{"formula": "Ru(0001), with a quarter layer of O in hcp hollows (2×2)", "case": "Br atom (bonded to Ti, and to 2 Ru of the surface; Br-Ti 2.86 Å, Br-surface Ru 2.61 to 2.62 Å) of intact adsorbed TiBr4, coverage 0.99 per nm²", "xc": "PBEsol ΔSCF on r2SCAN+rVV10 geometries", "remark": "not checked against measurements; partly dissociated, with a bond stretched by over 18%; at best metastable, as a reacted form is lower; a bond of the surface opens", "Br 3d5/2 BE shift (after adding the work function of the surface without adsorbates, reference: Br attached to Ti in TiBr4 vapor) [eV]": -1.66}